WMoS6 (space group P4/mmm) by PET-MAD-S 1.6 (machine-learned potential) -> energy of formation -0.14 eV/atom
In2TeSe, sheet by DFT-LDA (remark: doubtful) -> electron affinity 4.35 eV
InGaS2 (space group P-6m2) by r²SCAN+D3(BJ) (remark: doubtful: it includes the strain energy of another functional's geometry) -> energy of formation -0.77 eV/atom
Cd2Zn3S5 (space group R3m), -2% (11-20) biaxial strain by mBJ -> mean electron mass 0.27 m_e
Ga2AlAs3 (space group Cm), -0.5% uniaxial strain along [100] by GFN1-xTB (tight binding) -> energy relative to the unstrained cell 0.145 meV/atom, uniaxial stress, positive in tension -0.395 GPa
Ti2HgN2 (space group P4mm), at 15 GPa by AM05 -> density of states within about 0.2 eV of the Fermi level 0.383 states/eV per atom
Mg2TiO4 (space group P-3m1) by DFT (PBEsol) -> density 3.361 g/cm³, mean distance to the nearest neighbour 1.885 Å, lattice constant a 6.003 Å, lattice constant c 5.079 Å, mean distance from the Ti site to its 4 nearest neighbours 1.821 Å; vs experimental value: Mg2TiO4 (Fd-3m): density = 3.52 g/cm³ (293 K)
Ca2RuO4 (space group Cmce), +2% biaxial (001) strain at constant perpendicular cell length by DFT (PBEsol) -> net moment 0.18 μB/atom
Ca4Mg7Zn (space group Amm2), +1% (001) biaxial strain by PBE+D3(BJ) -> density of states within about 0.4 eV of the Fermi level 0.667 states/eV per atom
CdSnS2 (space group P4mm) by DFT-LDA -> mean Fermi velocity 3.979 10⁵ m/s
RuCoNi2Si8 (space group P2/m), -3% (001) biaxial strain by DFT (PBE) -> longest distance from Si to its first shell of neighbours 3.012 Å, strain normal to the (001) plane 3.067 %
TiO2(B) (space group C2/m), -1% uniaxial strain parallel to [010] by GFN1-xTB (tight binding) -> energy relative to the unstrained cell 0.593 meV/atom, uniaxial stress, positive in tension -1.792 GPa